transition-state theory on rev-vdW-DF2//r²SCAN+rVV10 predicts that the reaction O-H* + HfCl4 → O-HfCl3* + HCl at a full inhibitor layer of dichlorodimethylsilane (bound by SiMe2Cl2 + H* → SiC2H6Cl* + HCl; 3.3 per nm²), less one molecule per cell, on a-HfO$_2$ with a surface OH coverage of 6.7 per nm² (at a gas pressure of 10 Pa, in a 1.19 nm² simulation cell) (remark: not checked against measurements; one patch of a glass that a learned potential made; with estimated vibrations) has an Arrhenius activation energy at 250 °C, relative to the adsorbed state of 0.99 eV, a log k (base 10, k in s⁻¹) for the surface reaction from the adsorbed state at 250 °C of 3.5, a log10 of the reverse rate constant in s⁻¹ at 250 °C of 8.5 and a log10 of the probability of reaction per gas-surface collision at 250 °C of -6.1.
transition-state theory on rev-vdW-DF2//r²SCAN+rVV10 gives the reaction Ru(EtCp)2 → C14H17Ru* + H* (by C-H scission, on the surface's metal atoms; Ru(EtCp)2 = bis(ethylcyclopentadienyl)ruthenium) at a full inhibitor layer of phenylphosphonic acid (bound by PhPO3H2 → PC6H6O3* + ½ H2; 4.5 per nm²) on clean (100) surface of TiN (at a gas pressure of 10 Pa, in a 1.78 nm² simulation cell) (remark: not checked against measurements; from a constrained structure, not a true saddle; its electronic state is in doubt; with estimated vibrations) an Arrhenius activation energy at 250 °C, relative to the adsorbed state of 3.63 eV and a log k (base 10, k in s⁻¹) for the surface reaction from the adsorbed state at 250 °C of -21.5.
transition-state theory on rev-vdW-DF2//r²SCAN+rVV10 predicts that the reaction HfCl4 → HfCl3* + Cl* at a full inhibitor layer of ethanethiol (bound by EtSH → C2H5S* + ½ H2; 6.1 per nm²), less one molecule per cell, on bare W(110) slab (at a gas pressure of 10 Pa, in a 1.48 nm² simulation cell) (remark: not checked against measurements; from a constrained structure, not a true saddle; the top may be a constrained point on the way into the layer; the top of the way in, as none of the reaction's own was located; with estimated vibrations) has an Arrhenius activation energy at 250 °C, relative to the adsorbed state of 0.30 eV, a log k (base 10, k in s⁻¹) for the surface reaction from the adsorbed state at 250 °C of 8.8, a log10 of the reverse rate constant in s⁻¹ at 250 °C of 1.8 and a log10 of the site-normalized forward reaction rate in s⁻¹ at 250 °C, treating the reaction as irreversible of -1.4.
transition-state theory on ωB97M-V//r²SCAN+rVV10 gives the reaction Ru(EtCp)* + H2 → RuH(EtCp)* + H* (with that H on an atom that held the fragment) on methylated amorphous SiO2 (a model of SiOCH), with 2.8 Si-CH3 and 1.4 OH per nm², carrying the product of O-H* + Ru(EtCp)(NC4H4) → O-Ru(EtCp)* + pyrrole (at a gas pressure of 10 Pa, in a 1.45 nm² simulation cell) (remark: not checked against measurements; one patch of a glass that a learned potential made; the reference surface relaxed to a lower form; the slab may have a lower form) an Arrhenius activation energy at 250 °C, relative to the adsorbed state of 1.06 eV, a log k (base 10, k in s⁻¹) for the surface reaction from the adsorbed state at 250 °C of 2.8, a log10 of the reverse rate constant in s⁻¹ at 250 °C of 12.0 and a log10 of the site-normalized forward reaction rate in s⁻¹ at 250 °C, treating the reaction as irreversible of -2.5.
transition-state theory on optB88-vdW//r²SCAN+rVV10 predicts that the reaction Ru(tmm)(CO)3 → C7H5O3Ru* + H* (by C-H scission; Ru(tmm)(CO)3 = tricarbonyl(trimethylenemethane)ruthenium) at a full inhibitor layer of pinacolborane (bound by HBpin → BC6H12O2* + ½ H2; 2.5 per nm²) on bare Ru(0001) slab (at a gas pressure of 10 Pa, in a 1.57 nm² simulation cell) (remark: not checked against measurements; from a constrained structure, not a true saddle; the inhibitors move aside, over an unknown barrier; the top may be a constrained point on the way into the layer; with estimated vibrations) has an Arrhenius activation energy at 250 °C, relative to the adsorbed state of 1.98 eV, a log k (base 10, k in s⁻¹) for the surface reaction from the adsorbed state at 250 °C of -7.0, a log10 of the reverse rate constant in s⁻¹ at 250 °C of 3.3 and a log10 of the probability of reaction per gas-surface collision at 250 °C of -20.4.
transition-state theory on rev-vdW-DF2//r²SCAN+rVV10 gives the reaction Si(OH)(OtBu)3 → C12H27O4Si* + H* (by O-H scission; Si(OH)(OtBu)3 = tris(tert-butoxy)(hydroxy)silane) at a full inhibitor layer of butanethiol (bound by BuSH → C4H9S* + ½ H2; 6.1 per nm²), less one molecule per cell, on bare Cu(111) slab (at a gas pressure of 10 Pa, in a 1.48 nm² simulation cell) (remark: not checked against measurements; a surface atom is drawn up, over an unknown barrier; from a constrained structure, not a true saddle; the inhibitors move aside, over an unknown barrier; with estimated vibrations) an Arrhenius activation energy at 250 °C, relative to the adsorbed state of 3.01 eV, a log k (base 10, k in s⁻¹) for the surface reaction from the adsorbed state at 250 °C of -14.9 and a log10 of the probability of reaction per gas-surface collision at 250 °C of -30.3.
transition-state theory on rev-vdW-DF2//r²SCAN+rVV10 gives the reaction C4H11O3Si* + H2 → Si(nBu)(OH)3 + H* at a full inhibitor layer of butyltrihydroxysilane (bound by Si(nBu)(OH)3 + OH* → SiC4H11O3* + H2O; 3.6 per nm²) on amorphous Al2O3 with 7.2 OH per nm² (1.11 nm² cell, gas at 10 Pa) (remark: r2SCAN+rVV10 missed its lab check on layers' densities and losses; one patch of a glass that a learned potential made; the slab has a lower form) an Arrhenius activation energy at 250 °C, relative to the adsorbed state of 2.16 eV, a log k (base 10, k in s⁻¹) for the surface reaction from the adsorbed state at 250 °C of -11.9, a log10 of the reverse rate constant in s⁻¹ at 250 °C of 7.8, an Arrhenius-form activation energy for release of the gaseous product from the surface at 250 °C of 1.03 eV, a 250 °C desorption rate constant of the gaseous product, as log10(k/s⁻¹) of 10.5 and a log10 of the probability of reaction per gas-surface collision at 250 °C of -24.8.